First-principles data

According to r²SCAN molecular dynamics, one impact of a neutral 8 eV He atom on bare (100) face of W (normal incidence, impact parameters 0.46 Å to top-layer W and 1.80 Å to W at depth 1.5 Å, slab at 0 K, depth measured from the topmost host atom, positive inward) (remark: one trajectory, not a mean) has a distance from the projectile to its nearest atom (at 0.7 fs) of 3.50 Å, a distance from the projectile to its nearest atom (at 4 fs) of 2.86 Å, a distance from the projectile to its nearest atom (at 7.3 fs) of 2.22 Å, a distance from the projectile to its nearest atom (at 10.7 fs) of 1.59 Å, a distance from the projectile to its nearest atom (at 13.7 fs) of 1.25 Å and a distance from the projectile to its nearest atom (at 16.4 fs) of 1.47 Å.